Relaxed structures from a DFT study of Bi on Al's site in Al7BN8 (Cm)

They can include metastable forms and reference structures, such as a clean host or a free molecule. Learned potentials proposed many of the starting structures, and made any amorphous part.

A periodic cell (Al104B15BiN120, charge +2), relaxed in r2SCAN with forces of up to 0.18 eV/Å left:
240
Lattice="9.7746 -9.1373 5.2844 -9.7746 -9.1373 -5.2844 4.8652 -9.1373 -10.5552" pbc="T T T"
Al 0.058 -22.862 -13.144
Al 0.08 -19.799 -13.134
N -1.841 -19.677 -13.071
N -1.903 -16.879 -13.079
Bi -4.84 -16.767 -13.139
Al 0.066 -16.761 -13.131
Al 0.076 -13.679 -13.142
N 0.812 -21.331 -12.293
N 0.64 -18.275 -12.275
N 0.795 -15.224 -12.295
B -2.349 -18.335 -12.249
Al -2.305 -15.181 -12.246
N -4.176 -15.066 -12.184
N 2.971 -21.332 -10.676
N -1.893 -18.287 -10.681
N 2.96 -15.227 -10.682
N -1.919 -12.178 -10.684
Al -0.02 -12.179 -10.561
N 3.129 -24.378 -10.534
Al 0.12 -21.328 -10.538
Al 0.009 -18.282 -10.548
N 3.122 -18.278 -10.539
Al -4.915 -15.185 -10.471
N -1.744 -15.223 -10.518
Al 0.139 -15.224 -10.524
N 3.129 -12.175 -10.536
N 5.573 -25.916 -9.828
Al 2.47 -22.878 -9.652
N -4.278 -16.727 -9.659
Al 2.461 -10.698 -9.656
N 5.487 -22.826 -9.632
N 0.608 -19.784 -9.638
Al 2.488 -19.769 -9.649
N 5.485 -19.823 -9.638
N 0.606 -16.779 -9.637
Al 2.488 -16.787 -9.647
Al -2.381 -16.722 -9.645
N 5.481 -16.726 -9.641
N -4.271 -13.703 -9.617
Al -2.387 -13.725 -9.633
N 0.606 -13.669 -9.638
Al 2.486 -13.67 -9.648
N 5.482 -13.733 -9.637
N 0.59 -10.679 -9.638
N 5.486 -10.622 -9.629
Al 4.937 -22.755 -7.869
Al 0.068 -19.809 -7.86
Al 4.944 -19.762 -7.863
Al 9.831 -19.805 -7.86
Al 4.944 -16.764 -7.863
Al 0.067 -16.741 -7.86
Al 9.826 -16.74 -7.861
Al 0.065 -13.717 -7.861
Al 4.948 -13.724 -7.859
Al 4.918 -10.777 -7.875
Al -4.821 -10.671 -7.863
Al 0.032 -10.659 -7.867
N 3.028 -22.979 -7.793
N 7.929 -22.699 -7.808
N 7.914 -19.917 -7.8
N 3.032 -19.674 -7.806
N 3.029 -16.879 -7.805
N -1.854 -16.629 -7.806
N 7.912 -16.626 -7.802
N -1.851 -13.826 -7.798
N 7.916 -13.838 -7.804
Al -4.822 -13.683 -7.842
N 3.03 -13.579 -7.801
N -6.737 -10.792 -7.816
N 3.024 -10.786 -7.811
N -1.87 -10.536 -7.806
N 2.822 -7.502 -7.821
N 0.651 -21.325 -7.001
Al 2.484 -21.304 -6.981
N 5.704 -21.289 -7.007
B 7.34 -21.293 -6.994
N 10.422 -21.309 -6.988
N 0.816 -18.276 -7.024
B 2.444 -18.27 -7.002
N 5.532 -18.267 -6.995
Al 7.369 -18.269 -6.986
N 10.58 -18.272 -7.013
N -4.068 -15.227 -7.024
B -2.435 -15.226 -7.001
N 0.652 -15.228 -7.003
Al 2.49 -15.234 -6.987
N 5.697 -15.24 -7.017
B 7.324 -15.236 -7.001
N 10.42 -15.233 -6.988
B -7.322 -12.18 -7.008
N -4.235 -12.175 -6.989
Al -2.397 -12.182 -6.981
N 0.814 -12.18 -7.021
B 2.435 -12.208 -6.994
N 5.544 -12.221 -6.984
Al 7.388 -12.206 -6.975
Al 2.412 -9.216 -6.956
N -4.073 -9.135 -7.026
B -2.452 -9.136 -7.007
N 0.603 -9.144 -6.993
N 5.765 -9.314 -6.917
N 2.972 -18.275 -5.407
N 12.738 -18.278 -5.396
N -1.91 -15.229 -5.408
N 7.843 -15.23 -5.402
N -6.798 -12.186 -5.405
N 2.974 -12.18 -5.407
N -1.935 -9.135 -5.398
N 2.972 -6.086 -5.414
N 3.131 -21.325 -5.262
Al 0.126 -18.275 -5.269
Al 4.87 -18.27 -5.281
N 7.995 -18.276 -5.258
Al 9.857 -18.285 -5.266
Al -0.01 -15.228 -5.29
N 3.13 -15.228 -5.265
Al 5.005 -15.235 -5.26
Al 9.728 -15.223 -5.287
Al -4.895 -12.187 -5.277
N -1.754 -12.181 -5.259
Al 0.119 -12.181 -5.265
Al 4.873 -12.204 -5.269
N 8.018 -12.193 -5.252
N -6.616 -9.158 -5.283
Al -4.738 -9.151 -5.271
Al -0.044 -9.138 -5.27
N 3.129 -9.136 -5.271
Al 5.006 -21.302 -5.248
Al 4.989 -9.18 -5.163
Al 0.096 -6.089 -5.247
Al 12.167 -16.729 -4.455
N 0.613 -19.827 -4.377
Al 2.493 -19.827 -4.376
N 5.485 -19.763 -4.355
Al 7.361 -19.762 -4.365
Al -2.393 -16.784 -4.378
N 5.486 -16.778 -4.36
Al 7.361 -16.784 -4.368
N 0.611 -16.725 -4.376
Al 2.492 -16.718 -4.379
N 10.327 -16.729 -4.363
N -4.273 -13.684 -4.365
Al -2.393 -13.675 -4.377
N 0.611 -13.728 -4.377
Al 2.49 -13.742 -4.376
N 5.489 -13.691 -4.356
Al 7.364 -13.681 -4.365
N 10.372 -13.744 -4.354
N -4.274 -10.692 -4.358
Al -2.395 -10.699 -4.366
Al 7.391 -10.712 -4.35
Al -7.259 -10.633 -4.374
N 0.605 -10.63 -4.364
Al 2.481 -10.637 -4.361
Al -7.155 -7.639 -4.427
N -4.303 -7.587 -4.362
Al -2.411 -7.58 -4.367
N 0.599 -7.64 -4.366
Al 2.47 -7.646 -4.368
N 0.602 -4.544 -4.36
Al 2.476 -4.519 -4.355
N 5.504 -10.717 -4.334
Al 0.075 -16.764 -2.608
Al 9.808 -16.761 -2.575
Al 4.954 -16.738 -2.585
Al 0.073 -13.682 -2.609
Al 4.955 -13.718 -2.581
Al 9.816 -13.682 -2.583
Al 0.07 -10.67 -2.582
Al 4.957 -10.661 -2.558
Al 0.065 -7.603 -2.581
Al 4.959 -7.623 -2.571
Al 0.067 -4.582 -2.579
N -1.843 -16.878 -2.527
N 7.908 -16.874 -2.52
N 3.037 -16.623 -2.529
N 3.039 -13.829 -2.533
N -1.841 -13.582 -2.528
N 7.912 -13.581 -2.521
N -1.847 -10.789 -2.522
N 7.926 -10.788 -2.515
N 3.04 -10.533 -2.529
N 3.041 -7.737 -2.538
N -1.854 -7.487 -2.528
N -1.85 -4.693 -2.524
N 3.037 -4.444 -2.522
N 0.67 -18.282 -1.755
N 0.831 -15.221 -1.776
Al 2.511 -18.281 -1.725
Al -2.383 -15.226 -1.722
B 2.467 -15.221 -1.75
N 5.54 -15.229 -1.721
Al 7.375 -15.227 -1.704
N 10.567 -15.212 -1.723
B 12.159 -15.143 -1.674
B -2.426 -12.189 -1.724
N 0.662 -12.185 -1.722
Al 2.503 -12.182 -1.71
N 5.707 -12.189 -1.729
B 7.335 -12.185 -1.714
Al -2.379 -9.137 -1.708
N 0.823 -9.136 -1.745
B 2.452 -9.138 -1.724
N 5.545 -9.138 -1.72
Al 7.387 -9.139 -1.7
B -2.428 -6.09 -1.723
N 0.658 -6.093 -1.722
Al 2.498 -6.093 -1.706
Al -2.379 -3.041 -1.708
N 0.822 -3.043 -1.743
Al 0.132 -15.173 -0.059
N 2.999 -15.21 -0.139
N 7.864 -12.183 -0.121
N 2.982 -9.134 -0.131
Al 4.899 -15.211 -0.008
N 8.003 -15.23 0.026
Al 0.002 -12.173 -0.01
N 3.139 -12.175 0.015
Al 5.017 -12.178 0.024
Al 9.759 -12.184 -0.002
Al 0.135 -9.136 0.014
Al 4.882 -9.134 -0.002
N 8.024 -9.137 0.023
Al -0.003 -6.094 -0.005
N 3.139 -6.095 0.015
Al 5.016 -6.094 0.021
Al 0.14 -3.053 0.013
Al 2.517 -13.663 0.904
N 5.504 -13.724 0.921
Al 7.382 -13.732 0.914
Al 2.503 -10.685 0.907
N 5.501 -10.63 0.919
Al 7.381 -10.626 0.908
Al 2.498 -7.582 0.908
N 5.502 -7.64 0.919
Al 2.5 -4.609 0.909
Al 9.849 -10.66 2.675
N 7.931 -10.531 2.755
B 7.339 -9.14 3.535
Al 9.758 -9.196 5.206

A periodic cell (Al104B15BiN120), relaxed in r2SCAN:
240
Lattice="9.7746 -9.1373 5.2844 -9.7746 -9.1373 -5.2844 4.8652 -9.1373 -10.5552" pbc="T T T"
N -1.804 -16.446 -13.328
Al 0.056 -22.862 -13.148
Al 0.095 -19.795 -13.127
Bi -4.766 -16.891 -13.08
Al 0.052 -13.67 -13.133
N -1.803 -19.803 -13.015
N 0.812 -21.332 -12.29
N 0.608 -18.233 -12.302
N 0.825 -15.202 -12.295
Al -2.35 -15.075 -12.293
N -4.198 -15.022 -12.196
B -2.479 -18.891 -11.939
N 2.966 -21.321 -10.689
N 2.964 -15.223 -10.677
N -1.929 -12.175 -10.68
N 3.107 -24.353 -10.553
N -1.856 -18.395 -10.601
Al 0.021 -18.292 -10.559
Al -0.031 -12.176 -10.561
Al 0.102 -21.331 -10.537
N 3.101 -18.272 -10.55
Al -4.921 -15.198 -10.516
N -1.758 -15.234 -10.548
Al 0.119 -15.229 -10.549
N 3.127 -12.17 -10.53
N 5.563 -25.873 -9.885
Al 2.458 -22.867 -9.66
Al 2.484 -19.77 -9.654
N -4.279 -16.754 -9.675
Al -2.39 -16.75 -9.687
Al 2.475 -16.78 -9.653
Al 2.471 -13.668 -9.655
Al 2.469 -10.683 -9.65
N 5.483 -22.808 -9.647
N 0.611 -19.793 -9.638
N 5.468 -19.812 -9.645
N 0.594 -16.78 -9.645
N 5.471 -16.729 -9.644
N -4.286 -13.714 -9.616
Al -2.404 -13.741 -9.649
N 0.591 -13.675 -9.647
N 5.479 -13.739 -9.643
N 0.592 -10.678 -9.641
N 5.486 -10.614 -9.601
Al 4.912 -22.771 -7.88
Al 0.063 -19.81 -7.858
Al 4.928 -19.766 -7.865
Al 9.822 -19.796 -7.856
Al 4.926 -16.782 -7.868
Al 0.049 -16.744 -7.87
Al 9.822 -16.741 -7.859
Al 4.916 -13.779 -7.874
Al 0.055 -13.72 -7.87
Al -4.827 -10.672 -7.862
Al 0.035 -10.652 -7.87
N 2.998 -22.946 -7.822
N 7.916 -22.577 -7.799
N 7.908 -19.88 -7.808
N 3.015 -19.668 -7.807
N 3.014 -16.882 -7.811
N -1.868 -16.639 -7.824
N 7.906 -16.637 -7.804
N 7.916 -13.89 -7.808
N -1.862 -13.834 -7.806
Al -4.832 -13.685 -7.85
N 3.005 -13.594 -7.813
N -6.742 -10.788 -7.806
N 3.017 -10.782 -7.802
Al 4.921 -10.828 -7.833
N -1.873 -10.541 -7.811
N 2.736 -7.404 -7.837
N 0.638 -21.316 -6.993
Al 2.474 -21.312 -6.984
N 5.683 -21.271 -7.021
B 7.333 -21.277 -7.024
N 10.421 -21.297 -6.984
N 0.802 -18.274 -7.024
B 2.432 -18.277 -7.007
N 5.519 -18.272 -6.995
Al 7.356 -18.267 -6.983
N 10.578 -18.267 -7.014
N 5.686 -15.277 -7.022
B 7.319 -15.267 -7.011
N -4.078 -15.233 -7.03
B -2.447 -15.232 -7.014
N 0.634 -15.234 -7.009
Al 2.471 -15.24 -6.993
N 10.412 -15.23 -6.997
N 5.517 -12.331 -6.983
Al 7.356 -12.313 -6.956
B -7.327 -12.173 -7
N -4.243 -12.179 -6.988
Al -2.404 -12.185 -6.991
N 0.801 -12.182 -7.028
B 2.424 -12.192 -6.998
N -4.075 -9.141 -7.025
B -2.448 -9.136 -7.007
N 0.606 -9.148 -6.995
Al 2.43 -9.134 -6.989
N 5.89 -9.691 -6.702
N 2.961 -18.278 -5.41
N 12.733 -18.261 -5.389
N -1.922 -15.232 -5.414
N 7.832 -15.247 -5.405
N -6.805 -12.173 -5.386
N 2.962 -12.184 -5.416
N -1.922 -9.141 -5.404
N 2.961 -6.089 -5.392
N 3.122 -21.323 -5.262
Al 5.001 -21.316 -5.262
Al 0.117 -18.277 -5.265
Al 4.861 -18.28 -5.28
N 7.987 -18.286 -5.259
Al 9.855 -18.282 -5.266
Al 4.997 -15.252 -5.263
Al -0.022 -15.23 -5.294
N 3.118 -15.233 -5.273
Al 9.721 -15.225 -5.292
Al -4.905 -12.179 -5.277
N -1.765 -12.18 -5.267
Al 0.109 -12.176 -5.274
Al 4.864 -12.229 -5.263
N -6.624 -9.136 -5.258
Al -4.746 -9.135 -5.263
Al -0.034 -9.137 -5.279
N 3.125 -9.141 -5.276
N 7.995 -12.227 -5.232
Al 0.1 -6.077 -5.245
Al 4.987 -9.242 -5.139
Al -7.203 -7.544 -4.492
N 0.606 -19.826 -4.372
Al 2.488 -19.832 -4.37
N 5.474 -19.773 -4.356
Al 7.351 -19.771 -4.366
Al -2.397 -16.784 -4.374
N 5.483 -16.791 -4.358
Al 7.364 -16.797 -4.36
N 0.601 -16.725 -4.378
Al 2.482 -16.723 -4.378
N 10.307 -16.726 -4.386
Al 12.169 -16.692 -4.414
N -4.283 -13.682 -4.371
Al -2.402 -13.672 -4.384
N 0.597 -13.725 -4.391
Al 2.478 -13.739 -4.391
N 10.354 -13.741 -4.357
N -4.281 -10.689 -4.357
Al -2.401 -10.692 -4.375
N 0.598 -10.633 -4.366
Al 2.475 -10.635 -4.371
N -4.251 -7.584 -4.395
Al -2.394 -7.581 -4.373
N 0.599 -7.639 -4.37
Al 2.478 -7.641 -4.377
Al 2.48 -4.533 -4.364
N 5.481 -13.719 -4.349
Al 7.351 -13.714 -4.347
N 5.468 -10.778 -4.251
Al 7.353 -10.779 -4.274
Al -7.263 -10.609 -4.332
N 0.603 -4.536 -4.349
Al 0.078 -16.756 -2.598
Al 9.839 -16.751 -2.581
Al 4.949 -16.742 -2.582
N 3.031 -13.802 -2.565
Al 0.061 -13.674 -2.619
Al 4.948 -13.722 -2.576
Al 9.802 -13.674 -2.579
Al 0.056 -10.66 -2.588
Al -4.85 -7.553 -2.63
Al 0.064 -7.597 -2.589
Al 4.956 -7.631 -2.589
Al 0.07 -4.573 -2.574
N -1.846 -16.871 -2.531
N 7.914 -16.882 -2.518
N 3.032 -16.626 -2.541
N -1.852 -13.574 -2.542
N 7.899 -13.583 -2.509
N -1.863 -10.774 -2.528
N 7.92 -10.808 -2.475
Al 4.926 -10.677 -2.51
N 3.017 -10.525 -2.522
N 3.036 -7.739 -2.537
N -1.844 -7.477 -2.529
N -1.842 -4.679 -2.517
N 3.029 -4.436 -2.515
N 0.662 -18.285 -1.755
N 0.817 -15.194 -1.8
B 2.464 -15.183 -1.76
B 12.122 -15.207 -1.763
Al 2.503 -18.275 -1.707
Al -2.389 -15.221 -1.726
N 5.545 -15.232 -1.726
Al 7.381 -15.236 -1.695
N 10.515 -15.184 -1.717
B -2.432 -12.185 -1.724
N 0.646 -12.174 -1.733
Al 2.485 -12.178 -1.715
N 5.697 -12.204 -1.698
B 7.326 -12.196 -1.685
Al -2.407 -9.112 -1.723
N 0.813 -9.13 -1.747
B 2.444 -9.136 -1.726
N 5.534 -9.139 -1.711
Al 7.376 -9.142 -1.699
B -2.434 -6.073 -1.721
N 0.658 -6.091 -1.723
Al 2.498 -6.093 -1.712
Al -2.381 -3.033 -1.702
N 0.819 -3.036 -1.731
N 3.002 -15.154 -0.236
Al 0.117 -15.169 -0.06
N 7.858 -12.19 -0.101
N 2.974 -9.13 -0.13
Al 4.892 -15.217 -0.011
N 8.008 -15.222 0.035
Al -0.002 -12.172 -0.015
N 3.126 -12.163 0.01
Al 5 -12.185 0.042
Al 9.755 -12.186 0.006
Al 0.116 -9.132 0.005
Al 4.873 -9.132 0.006
N 8.014 -9.138 0.025
Al -0.007 -6.094 -0.011
N 3.133 -6.096 0.014
Al 5.009 -6.095 0.016
Al 0.141 -3.038 0.028
Al 2.51 -13.663 0.904
N 5.491 -13.727 0.934
Al 7.371 -13.738 0.929
Al 2.488 -10.678 0.906
N 5.494 -10.629 0.923
Al 7.374 -10.627 0.916
Al 2.488 -7.584 0.906
N 5.496 -7.637 0.921
Al 2.494 -4.609 0.907
Al 9.843 -10.654 2.684
N 7.927 -10.526 2.759
B 7.339 -9.13 3.552
Al 9.769 -9.152 5.23

A periodic cell (Al104B15BiN120, charge -2), relaxed in r2SCAN with forces of up to 0.27 eV/Å left:
240
Lattice="9.7746 -9.1373 5.2844 -9.7746 -9.1373 -5.2844 4.8652 -9.1373 -10.5552" pbc="T T T"
N -1.777 -16.429 -13.312
Al 0.054 -22.872 -13.153
Al 0.109 -19.802 -13.125
Al 0.067 -13.687 -13.12
N -1.788 -19.802 -12.995
Bi -4.786 -16.869 -13.016
N 0.816 -21.344 -12.289
N 0.628 -18.242 -12.293
N 0.852 -15.211 -12.283
Al -2.359 -15.083 -12.26
N -4.205 -15.016 -12.13
B -2.466 -18.898 -11.917
N 2.971 -21.333 -10.698
N 2.993 -15.233 -10.672
N -1.898 -12.183 -10.665
N 3.109 -24.363 -10.562
N -1.831 -18.407 -10.588
Al -0.008 -12.187 -10.551
Al 0.104 -21.337 -10.538
Al 0.04 -18.302 -10.548
N 3.105 -18.291 -10.532
N -1.734 -15.245 -10.529
Al 0.136 -15.241 -10.538
N 3.131 -12.174 -10.512
Al -5.004 -15.206 -10.409
N 5.559 -25.876 -9.84
Al 2.462 -22.871 -9.67
N -4.248 -16.787 -9.674
Al -2.386 -16.76 -9.672
N 5.495 -22.829 -9.627
N 0.62 -19.808 -9.625
Al 2.493 -19.791 -9.638
N 5.469 -19.839 -9.622
N 0.619 -16.789 -9.636
Al 2.498 -16.788 -9.646
N 5.483 -16.743 -9.643
N -4.249 -13.694 -9.611
Al -2.396 -13.749 -9.635
N 0.615 -13.688 -9.637
Al 2.494 -13.682 -9.647
N 5.489 -13.746 -9.641
N 0.601 -10.683 -9.63
Al 2.478 -10.685 -9.634
N 5.485 -10.607 -9.575
N 3.01 -22.922 -7.871
Al 4.914 -22.783 -7.852
Al 9.837 -19.811 -7.855
Al 0.067 -16.757 -7.861
Al 4.943 -16.791 -7.868
Al 9.822 -16.75 -7.864
Al -4.921 -13.757 -7.874
Al 4.933 -13.785 -7.873
Al 0.072 -13.731 -7.859
Al -4.828 -10.694 -7.85
Al 0.042 -10.663 -7.856
N 2.728 -7.443 -7.889
N 7.928 -22.59 -7.775
N 7.924 -19.9 -7.786
Al 0.07 -19.824 -7.844
Al 4.933 -19.782 -7.844
N 3.021 -19.681 -7.786
N 3.032 -16.892 -7.803
N -1.838 -16.652 -7.82
N 7.907 -16.641 -7.809
N 7.916 -13.903 -7.813
N -1.833 -13.844 -7.799
N 3.023 -13.607 -7.805
N 3.024 -10.788 -7.782
Al 4.929 -10.824 -7.809
N -6.736 -10.723 -7.789
N -1.866 -10.557 -7.803
N 0.648 -21.332 -6.987
Al 2.488 -21.346 -6.956
N 5.696 -21.277 -7.004
B 7.351 -21.289 -7.005
N 10.442 -21.31 -6.978
N 0.816 -18.287 -7.015
B 2.446 -18.301 -6.994
N 5.528 -18.281 -6.987
Al 7.365 -18.276 -6.984
N 10.581 -18.277 -7.015
Al 2.491 -15.251 -6.984
N 5.693 -15.285 -7.017
B 7.327 -15.276 -7.019
N -4.023 -15.243 -7.008
B -2.438 -15.241 -7.008
N 0.655 -15.246 -6.999
N 10.415 -15.24 -6.998
N 5.526 -12.338 -6.973
Al 7.365 -12.32 -6.959
N -4.253 -12.217 -6.997
Al -2.419 -12.212 -6.992
N 0.815 -12.192 -7.019
B 2.437 -12.188 -6.983
B -7.329 -12.129 -6.968
N -4.064 -9.155 -7.013
B -2.439 -9.151 -6.999
N 0.613 -9.158 -6.989
Al 2.438 -9.126 -6.959
N 5.904 -9.7 -6.681
N 2.911 -6.106 -5.618
N 2.971 -18.298 -5.401
N 12.737 -18.273 -5.396
N 7.835 -15.256 -5.4
N -1.893 -15.241 -5.391
N 2.972 -12.185 -5.406
N -1.899 -9.151 -5.398
Al 0.128 -18.29 -5.258
Al 4.868 -18.294 -5.27
N 7.989 -18.299 -5.255
Al 9.856 -18.298 -5.27
Al 5.008 -15.262 -5.256
Al -0.003 -15.241 -5.282
N 3.13 -15.244 -5.261
Al 9.721 -15.234 -5.294
Al -4.908 -12.189 -5.283
N -1.755 -12.192 -5.27
Al 0.119 -12.186 -5.266
Al 4.872 -12.234 -5.252
N -6.804 -12.137 -5.321
Al -4.739 -9.142 -5.251
Al 0 -9.134 -5.261
N 3.127 -21.374 -5.228
Al 5.002 -21.331 -5.245
N 7.998 -12.233 -5.229
N -6.619 -9.127 -5.232
N 3.13 -9.118 -5.244
N -1.742 -6.096 -5.246
Al 0.145 -6.092 -5.246
Al 4.989 -9.249 -5.122
Al -7.205 -7.544 -4.462
N 0.615 -19.834 -4.359
Al 7.356 -19.787 -4.359
Al -2.393 -16.792 -4.376
N 5.49 -16.801 -4.351
Al 7.371 -16.81 -4.357
N 0.617 -16.739 -4.366
Al 2.498 -16.74 -4.368
N 10.302 -16.74 -4.4
Al 12.167 -16.711 -4.436
N -4.276 -13.692 -4.368
Al -2.398 -13.683 -4.386
N 0.614 -13.734 -4.38
Al 2.493 -13.744 -4.38
N 10.355 -13.748 -4.367
N -4.267 -10.697 -4.356
Al -2.389 -10.701 -4.378
N 0.606 -10.648 -4.354
N -4.226 -7.596 -4.383
Al -2.362 -7.591 -4.363
N 0.628 -7.645 -4.358
Al 2.501 -19.868 -4.346
N 5.482 -19.779 -4.346
N 5.487 -13.729 -4.34
Al 7.359 -13.72 -4.344
Al 7.358 -10.783 -4.264
Al -7.259 -10.601 -4.298
Al 2.488 -10.621 -4.345
Al 2.551 -7.527 -4.293
Al 2.551 -4.671 -4.28
N 0.632 -4.556 -4.34
N 5.477 -10.792 -4.239
Al 0.081 -16.761 -2.59
Al 4.963 -16.755 -2.571
Al 9.844 -16.769 -2.588
N 3.044 -13.833 -2.551
Al 0.065 -13.693 -2.611
Al 4.962 -13.731 -2.562
Al 9.81 -13.685 -2.584
Al 0.058 -10.689 -2.576
Al -4.828 -7.557 -2.618
Al 0.116 -7.618 -2.576
Al 4.86 -7.575 -2.613
Al 0.122 -4.575 -2.562
N -1.843 -16.884 -2.531
N 7.918 -16.899 -2.517
N 3.046 -16.621 -2.529
N -1.849 -13.583 -2.543
N 7.905 -13.59 -2.508
N -1.861 -10.791 -2.529
N 7.927 -10.815 -2.464
Al 4.926 -10.677 -2.497
N 3.022 -10.613 -2.503
N -1.816 -7.491 -2.519
N -1.814 -4.688 -2.506
N 2.977 -7.964 -2.421
N 2.973 -4.237 -2.397
Al 2.585 -6.103 -1.88
N 0.822 -15.209 -1.785
B 2.486 -15.195 -1.752
N 10.492 -15.204 -1.752
B 12.124 -15.237 -1.783
N 0.665 -18.275 -1.733
Al 2.51 -18.253 -1.686
Al -2.387 -15.23 -1.732
N 5.562 -15.244 -1.714
Al 7.402 -15.248 -1.687
B -2.424 -12.199 -1.727
N 0.649 -12.205 -1.715
Al 2.492 -12.223 -1.694
N 5.708 -12.212 -1.686
B 7.337 -12.202 -1.676
N 0.787 -9.188 -1.717
B 2.444 -9.203 -1.696
Al -2.382 -9.124 -1.715
N 5.524 -9.121 -1.721
Al 7.361 -9.135 -1.7
B -2.403 -6.082 -1.715
N 0.703 -6.102 -1.729
Al -2.357 -3.043 -1.695
N 0.792 -3.001 -1.701
N 3.015 -15.17 -0.222
N 7.881 -12.203 -0.094
N 2.976 -9.187 -0.068
Al 0.12 -15.182 -0.045
Al 4.909 -15.232 0.003
Al 0.003 -12.195 0.002
N 3.133 -12.194 0.035
Al 9.791 -12.212 0.025
Al 0.122 -9.157 0.023
Al 4.872 -9.142 -0.001
N 8.024 -9.146 0.023
Al 0.034 -6.105 -0.028
N 3.143 -6.106 -0.042
Al 5.014 -6.105 0.004
Al 0.147 -3.034 0.048
Al 5.009 -12.199 0.054
Al 7.401 -13.752 0.94
Al 2.519 -13.688 0.93
N 5.511 -13.742 0.946
Al 2.493 -10.71 0.939
N 5.51 -10.642 0.924
Al 7.389 -10.639 0.913
Al 2.505 -7.591 0.872
N 5.502 -7.648 0.922
Al 2.51 -4.622 0.873
Al 9.847 -10.645 2.697
N 7.931 -10.529 2.759
B 7.348 -9.141 3.545
Al 9.774 -9.15 5.253
